Simulation summary

## Al-doped wurtzite CdSe (P6₃mc) with Al on 2.78% of the Cd sites (4.9×10²⁰ cm⁻³), periodic array of neutral dopants, at the undoped r2SCAN+rVV10 lattice, no spin-orbit coupling
HSE06 on r2SCAN geometries results
remark: not checked against measurements
ΔE_V on doping (host-core aligned): -0.043 eV
retained spectral weight at the valence band maximum (VBM): 93 %
proportion of the VBM wavefunction residing on Al: 0.1 %
shift of the conduction band minimum on doping, referenced to the host atomic cores: -0.110 eV
remaining spectral weight at the bottom of the conduction band: 99 %
Al character at the bottom of the conduction band: 1.5 %

## Ta3N5 in non-crystalline form, reaction Ta-N + HCl → Ta-Cl + H-N of one molecule with one Ta-N bond, at one 2 Å bond picked for a low transition state, with the attacked Ta bonded to 5 N, and the leaving N to 3 Ta at angles of 113° and 137° to the bond
r2SCAN+rVV10 results
remark: this method missed its lab check on reaction energies; a learned potential made the glass; other bonds change too; the search is unsure in glasses with a metal; the molecule splits at another bond first; the attacked bond doesn't fully break
reaction free energy (25 °C, 1 bar of each gas): 0.41 eV
reaction free energy (400 °C, 1 bar of each gas): 1.04 eV
reaction free energy (900 °C, 1 bar of each gas): 1.85 eV

## amorphous Ga-Zn-O with Ga:Zn = 1:5, O atom (bonded to 1 Ga and 3 Zn; 3.31 Å from the defect) at an O vacancy with one H 2.4 Å away (charge -1; as H on metal; the missing O was bonded to 4 Zn; the metals nearest to the vacant site are Zn at 1.6 Å, Zn at 1.6 Å, Zn at 1.8 Å, Zn at 2.3 Å and Zn at 3.2 Å)
LAK on r2SCAN geometries results
remark: such values missed their lab check; a learned potential made the glass; the structure isn't a minimum in HSE06; it may ionize in a larger cell; metals trap two of the electrons, and in HSE06 such forms are almost never as stable as charge +1
oxygen-17 quadrupolar coupling C_Q: 2.33 MHz

## am-Ga2O3, O atom (bonded to 3 Ga at 1.88 to 1.91 Å), defect-free, quenched sample 5
LAK on r2SCAN geometries results
remark: such values missed their lab check; a learned potential made the glass
oxygen-17 quadrupolar coupling C_Q: 4.19 MHz

## V atom occupying an Zr site in amorphous Ru50Zr50, mean over sites
PBEsol on r2SCAN geometries results
remark: the same calculation in r2SCAN missed its lab check; a learned potential made the glass; only 1 site gave a value; sites were chosen for an easy hop of the host's atom
difference in vacancy-mediated diffusion activation energy from Zr self-diffusion, taken as barrier difference less vacancy binding energy: 0.35 eV

## amorphous InGaZnO4 surface at a coverage of 6.9 OH per nm², Cl atom (bonded to Ta; Cl-Ta 2.35 Å) of intact adsorbed TaCl5, coverage 0.86 per nm²
r2SCAN ΔSCF on r2SCAN+rVV10 geometries results
remark: not checked against measurements; one small patch, and a learned potential made the glass; the surface is metastable, as it has a lower form; at best metastable, as a reacted form is lower; a bond of the surface opens
Cl 2p3/2 CLS relative to gas-phase TaCl5 (Cl bonded to Ta, averaged over 5 atoms): -2.99 eV
ΔE_IS(Cl 2p3/2) relative to Cl bonded to Ta in gaseous TaCl5, averaged over 5 such Cl atoms: -2.06 eV
chlorine 2p3/2 shift, final-state (screening) part, relative to Cl bonded to Ta in gaseous TaCl5, averaged over 5 such atoms: -0.93 eV

## zinc-blende CdTe (F-43m), Au on Cd's site, net spin 1 μB at charge 0 and 0 μB at charge -1
DFT (r2SCAN) results
remark: this method missed its lab check
(0/-1) charge transition level above the VBM: 0.27 eV
(0/-1) charge transition level below the CBM: 0.91 eV
observed: CdTe (F-43m): defect level above the valence band = 263 meV (for Au, acceptor on Cd site, 1s3/2 ground state)

## Ir(MeCp)(cod) adsorbed on Ir(111) precovered with 5.6 CO per nm², 1.61 nm² cell, cod: 1,5-cyclooctadiene
rev-vdW-DF2 results
sum of net atomic Bader charges over the adsorbate: 0.50 e
work function change upon adsorption, ΔΦ: -1.48 eV
highest harmonic vibrational frequency of the adsorbate: 3155 cm⁻¹

## vacuum-separated HfO2 (111) slab containing 6 cation planes and constructed from the non-centrosymmetric orthorhombic structure (space group Pca2_1), polar axis c, with 1 × (OH⁻ added on the positive face and H⁺ added on the negative face), doped with 1 Si for Hf per 45 Å² cell, dopants in the outermost cation layer at the polarization's positive face
r2SCAN on r2SCAN+rVV10 geometries results
remark: not checked against measurements
solution energy with α-cristobalite consumed and monoclinic HfO2 released: 0.955 eV per Si

## a shorted capacitor of tetragonal (P4mm) PbTiO3 (001) on SrO-ended SrRuO3(001) and under Ag(001), 17 cation planes thick, ending in TiO2, cubic perovskite SrRuO3 and fcc Ag strained to fit the film, abrupt single-domain model, polarized away from the top interface
r2SCAN+rVV10 results
remark: not checked against measurements; the top electrode is strained by up to 5.0%; carriers spilled into the film in r2SCAN+rVV10, so barriers and fields reflect a pinned band edge, not the interface
ratio of the out-of-plane polarization in the middle of the film to that of the bulk: 74 %

## nitrogen at the coincidence interface joining Mo(110) to a graphene bilayer, one solute atom per 1.12 nm², matched at 16:22 surface cells, rotated by 6.2°, graphene strained by -0.1% and -2.6%
r2SCAN+rVV10 results
remark: the same calculation in r2SCAN missed its lab check; an idealized interface, with no sites tried inside the graphene; may not be fully relaxed
Rice-Wang strengthening potency per solute atom for solute remaining on graphene after fracture (negative for an embrittler): 5.22 eV
work-of-separation change per unit area (solute on the graphene free surface after fracture): 0.75 J/m^2

## amorphous In-Ga-O with In:Ga = 1:5, O atom (of a hydroxyl; neighbours Ga at 1.87 Å (which has 5 O), In at 2.19 Å (6 O); H at 1.040 Å; 1.04 Å from the defect) at interstitial H (charge +1; as a hydroxyl; nearest metals Ga at 2.3 Å, Ga at 2.5 Å, In at 2.5 Å, Ga at 2.6 Å and Ga at 3.0 Å)
DFT (r2SCAN) results
remark: not checked against measurements; a learned potential made the glass; without the cell's charged background, about 0.2 eV higher per unit of positive charge; with the core hole its sign may differ
ΔE_B(O 1s, initial state) with respect to the pristine-film O average: -0.09 eV
initial-state chemical shift of the O 1s XPS binding energy from the same atom's defect-free value: 0.19 eV